crystal	symmetry	theory	bulk modulus B [GPa]
LaNi2Si	R-3m, #166	r²SCAN	109